pyrite-type RuSe2 by mBEEF (remark: doubtful: it includes the strain energy of another functional's geometry) => E_form -0.4 eV per atom; vs lab value: formation enthalpy = -38.6 kcal/mol (298 K)
PbCr2O6 (P-31m) by GGA-PBEsol => N(E) within ~0.2 eV of EF 0.476 states/eV per atom, spin polarisation near the Fermi level 93.87 %, GH 46.45 GPa, E_VRH 119.6 GPa, c11 232.9 GPa, c12 114.0 GPa
VNO5 (P4/nmm) by RPA@r2SCAN => E_form -0.8 eV per atom
CdGePAs (I212121) by optB88-vdW => atomic volume 25 A^3/atom
Ca2PtO4 (Cmmm) by DFT-LDA (remark: doubtful: it includes the strain energy of another functional's geometry) => E_form -2.3 eV per atom
MoNbAl2 (P4/mmm) by PBEsol+DMFT => largest screened d-shell local moment in the paramagnetic phase 0.151 μB, instantaneous d-shell moment (maximum over sites) 1.740 μB, quasiparticle mass renormalization 1.125
Ta2PdSb3 (P-4m2) by r²SCAN => cell length a 3.825 Å, unit-cell parameter c 8.340 Å, calculated density 11.34 g/cm3, nearest-neighbor distance averaged over all atoms 2.826 Å, mean separation ⟨d⟩ between tantalum and its 9 closest neighbors 2.903 Å
VRhGe (F-43m) by optB86b-vdW => atomic volume 16 A^3/atom
chalcopyrite ZnSnP2 (I-42d), +3% axial strain in the [110] direction by HSE => calculated smallest direct gap 1.528 eV; vs lab value: unstrained ZnSnP2 (I-42d): band gap = 1.45 eV (298 K)
D022 Pd3In by GGA-PBEsol => atomic volume 16 A^3/atom
IrAg2CuAl4 (P3m1) by r2SCAN+rVV10+SOC (remark: doubtful: it includes the strain energy of another functional's geometry) => E_form -0.3 eV per atom
AuCNS (R3m) by GGA-PBEsol => atomic volume 21 A^3/atom
CaCo2Si2 (I4/mmm), -1.2% (001) biaxial strain by r²SCAN => strain along the (001) plane normal 0.995 %
Ba3Mg2Zn (P4/mmm) by optB86b-vdW (remark: doubtful: it includes the strain energy of another functional's geometry) => E_form -0.1 eV per atom
BeHg2Te3 (P3m1) by r2SCAN+rVV10 (remark: doubtful: the gap is so narrow that the bands may be inverted) => hole effective mass (harmonic mean over directions) 0.071 m₀
BaZnO2 (P3121), -2% axial strain in the [1-100] direction by HSE => calculated smallest direct gap 3.956 eV, elastic strain energy 1.984 meV per atom, stress along the uniaxial loading direction (positive for tension) -1.877 GPa